compound & case & method & remark & core-electron binding energy shift ΔCEBE of Zn 2p from the Zn mean in the defect-free film [eV] \\
\hline
low-density a-InGaZnO$_4$ model with ρ = 5.24 g·cm⁻³ & Zn atom (with a share of the trapped electrons; neighbours O at 1.95, 2.01 and 2.05 Å; nearest metal In at 2.64 Å; 5.38 Å from the defect) at interstitial H (charge -1; as a hydroxyl; nearest metals Ga at 2.5 Å, In at 2.8 Å, Zn at 3.1 Å, Ga at 3.2 Å and Zn at 5.4 Å) & r2SCAN ΔSCF & not checked against measurements; a learned potential made the glass; it may ionize in a larger cell; metals trap two of the electrons, and in HSE06 such forms are almost never as stable as charge +1; includes a lasting rearrangement of the glass; without the cell's charged background, about 0.2 eV higher per unit of positive charge & -0.19 \\